First-principles data

Q: What does PET-OMat-S (machine-learned potential) give for F1 Ge1 La1 N2 in Cmcm ([100] axis strained uniaxially by -2.4%)?
A: The volume is 16.1 Å³ per atom.

Task: estimate the PBEsol result for F6 Hg1 Li1 Rb1 in P312 (at the lattice parameters of KLiHgF6) (remark: without LO-TO splitting).
Answer: top optical phonon 461 cm⁻¹

Task: estimate the r²SCAN result for Al1 Ga1 In2 P4 in Amm2.
Answer: density 4.075 g/cm³, mean distance to the nearest neighbour 2.426 Å, lattice constant a 4.011 Å, lattice constant b 8.018 Å, lattice constant c 11.41 Å and mean distance from the P site to its 4 nearest neighbours 2.463 Å

Task: estimate the PET-OMAD-S (machine-learned potential) result for La2 Pd1 Pt1 in Fm-3m.
Answer: lowest optical phonon at the zone centre (negative if imaginary) 31.72 cm⁻¹

Q: What does SG4 give for Li1 P1 Sr1 in P-6m2 ((11-20) plane strained biaxially by -1.2%)?
A: The theoretical band gap is 0.67 eV.

Task: estimate the r²SCAN+D3(BJ) result for As1 Ga2 N2 Sb1 in P3m1.
Answer: density of states within about 0.2 eV of the Fermi level 0.135 states/eV per atom

Task: estimate the r²SCAN+D3(BJ) result for Hf2 S2 Se4 Zr1 in C2/m.
Answer: energy of formation -1.67 eV per atom

Q: What does optB88-vdW give for STe2 in Fmmm?
A: The theoretical band gap is 0.00 eV.

Task: estimate the PET-OMAD-S (machine-learned potential) result for Ga3PAs2 in Imm2 (remark: without LO-TO splitting).
Answer: top optical phonon 351 cm⁻¹

Task: estimate the HSE06 result for PdPbF6 in R-3 (remark: doubtful: it relaxed to a cell whose proportions differ from the given one's by over 8%).
Answer: theoretical smallest direct gap 3.654 eV, hole mass (harmonic mean over directions) 1.083 m_e, shear modulus (Hill average) 9.86 GPa, Young's modulus (Hill average) 19.27 GPa, elastic constant C11 17.70 GPa and elastic constant C12 -8.17 GPa

Q: What does SevenNet-l3i5 (machine-learned potential) give for ScZrNi2 in Fm-3m?
A: The lowest optical phonon at the zone centre (negative if imaginary) is 19.45 cm⁻¹.

Task: estimate the r²SCAN result for Nb1 Pt4 in I4/m.
Answer: density of states within about 0.2 eV of the Fermi level 0.958 states/eV per atom

Task: estimate the HISS result for MnGeF6 in P-1.
Answer: mean electron mass 0.57 electron masses

Task: estimate the SCAN+rVV10 result for MgY2ScAs in P4/mmm.
Answer: volume 29.6 Å³ per atom

Q: What does r²SCAN+SOC give for Nb2Mo2CN2 in Imm2?
A: The volume is 11.5 Å³ per atom.

Task: estimate the PBEsol result for Ag1 Cu1 Ge2 La2 in P-6m2.
Answer: lowest optical phonon at the zone centre (negative if imaginary) -56.65 cm⁻¹